r2SCAN predicts that hydrogen in an interstitial position (H_i) in half-Heusler CoHfSb [No. 216] has a binding energy of one added H atom of -1.30 eV, a volume that one added H atom takes up of 4.0 Å³ and a change of the cell's net moment with one H atom added of 0.99 μB.
r2SCAN gives hydrogen in an interstitial position (H_i) in Al2CuNi [No. 225] a binding energy of one added H atom of -1.02 eV, a volume that one added H atom takes up of 3.5 Å³ and a change of the cell's net moment with one H atom added of 0.00 μB.
r2SCAN predicts that interstitial H in Mo5OsSi12 [C2/m] has a binding energy of one added H atom of -1.77 eV, a volume that one added H atom takes up of 3.8 Å³ and a change of the cell's net moment with one H atom added of 0.00 μB.
r2SCAN predicts that hydrogen in an interstitial position (H_i) in CsCl-type ruthenium monosilicide has a binding energy of one added H atom of -1.95 eV, a volume that one added H atom takes up of 3.9 Å³ and a change of the cell's net moment with one H atom added of 0.00 μB.